First-principles data

When an O atom (bonded to 1 In, 1 Ga and 1 Zn; 2.90 Å from the defect) at an O vacancy holding one H (charge +1; as H on metal; the missing O was bonded to 2 In, 1 Ga and 1 Zn; nearest metals Ga at 1.8 Å, Zn at 2.0 Å, In at 2.5 Å, In at 3.1 Å and In at 3.7 Å) in low-density a-InGaZnO4 (ρ = 5.24 g/cm³) is calculated with r²SCAN (remark: not checked against measurements; a learned potential made the glass; without the cell's charged background, about 0.2 eV higher per unit of positive charge; with the core hole its sign may differ), the initial-state O 1s binding-energy shift (relative to its element's mean in the defect-free film) is -0.23 eV and the initial-state O 1s binding-energy shift (relative to the same atom without the defect) is -0.24 eV.